Calculated properties

| Compound | Symmetry | Case | Theory | Remark | Result |
|---|---|---|---|---|---|
| 4H-SiC | P6₃mc | P–C defect pair (P(C)–Cᵢ), at the h site of C, total magnetic moment 0 μ_B for q = +1 and 1 μ_B for q = 0 | HSE06 + one-dimensional multiphonon theory | may be a broken-symmetry spin state; it has rearranged away from the named sites; the carrier moves to other atoms on the way, and a lower barrier may exist; such values missed their lab check badly, and real capture can be far faster | direct multiphonon capture cross-section at 300 K (hole capture at charge 0) 8.9e-21 cm²; direct multiphonon capture cross-section at 150 K (hole capture at charge 0) 7.7e-21 cm²; direct multiphonon capture cross-section at 450 K (hole capture at charge 0) 1.5e-20 cm²; direct multiphonon capture coefficient at 300 K (hole capture at charge 0) 8.1e-14 cm³/s; activation energy of the capture cross-section near 300 K (hole capture at charge 0) 0.02 eV |
| monoclinic HfO2 | P21/c | Ti on Hf's site next to a vacancy of O, on the O site with 3 Hf neighbours at a mean 2.08 Å, net spin 1 μB at charge +1 and 2 μB at charge 0 | HISS + one-dimensional multiphonon theory with HSE06 coupling | a real capture probably passes through an excited state; near or past the s-wave limit, so it only shows fast capture; such values missed their lab check badly, and real capture can be far faster | direct multiphonon capture cross-section at 300 K (electron capture at charge +1) 2.1e-14 cm² |